First-principles data

crystal	case	theory	result
one Br atom on an unsupported monolayer of h-BN perforated by a six-atom, one-ring pore with 6 singly H-capped rim atoms	at the transition state for permeation	r²SCAN+rVV10	theoretical gap between the filled and empty levels at Γ (in a periodic sheet of 72 atoms) 0.86 eV
one Se atom on free-standing monolayer h-BN with an O-substituted single B vacancy (its 3 rim atoms replaced by O)	at its landing site	HSE06-D3(BJ) on r²SCAN+rVV10 geometries	theoretical gap between the filled and empty levels at Γ (in a periodic sheet of 71 atoms) 3.64 eV